First-principles data

NaLiYScSeS3 (R3m), (0001) surface; r2SCAN meta-GGA; E_surf 0.39 J/m²
Ba3PbSe4(1 1 0) surface (Pm-3m, No. 221); r2SCAN+rVV10; E_surf 0.54 J/m²
IrSi2(3 3 1) surface (Fm-3m, No. 225); r2SCAN meta-GGA; WF 4.94 eV
Li3Mn3Sb2 (Cm); r2SCAN meta-GGA; incompressibility 47 GPa
Ta3Cu(2 1 1) surface (Pm-3n, No. 223); r2SCAN meta-GGA; WF 3.96 eV
Ti4SiN3 (R-3m, No. 166); r2SCAN meta-GGA; average volume per atom 10.9 A^3/atom
TiNb2Se (P4/nmm, No. 129), spin-orbit: if heavy; linear response in r2SCAN; dimensionless e-ph coupling constant 0.62
Nb2VO4 (Pnnm, No. 58); HSE06, on the structure from r2SCAN+U, of the electrons alone, at long wavelengths; index of refraction calculated with HSE06 3.068; HSE06 birefringence 1.167
loellingite FeAs2; strained cells' stresses (r2SCAN); P-wave modulus M as provided to AMSET 319 GPa
K3HTe (Pm-3m), temperature: 300; Boltzmann equation in r2SCAN; ⟨Γ/ω⟩ (phonon BTE, r2SCAN, 300 K) 8.20 %
delafossite CuGaO2 (R-3m, No. 166), temperature: 300, mass of: Cu, mass: 16.0; Boltzmann equation in r2SCAN+U, with Cu's mass set to 16; interband tunnelling share of the lattice thermal conductivity at room temperature (Boltzmann equation, r²SCAN+U, modified mass for one element) 0.64 %; 4ph share of the total scattering rate of heat-carrying phonons at room temperature (r2SCAN+U phonon BTE, mass substitution on one element) 9.6 %; phonon MFP at 50% κL accumulation at room temperature from the r2SCAN+U BTE with the atomic mass of one element modified 125.4 nm; κ_lat(300 K) along the a axis from the BTE with r2SCAN+U force constants and mass substitution on one element 26.56 W/mK; b-axis lattice thermal conductivity κl at room temperature from Boltzmann transport theory in r2SCAN+U, with one element assigned a different mass 26.56 W/mK; phonon thermal conductivity in the c direction at room temperature from the BTE with r2SCAN+U force constants and an artificial mass for one element 38.98 W/mK
ThVO4Br (Cmcm, No. 63); r2SCAN+rVV10; incompressibility 105 GPa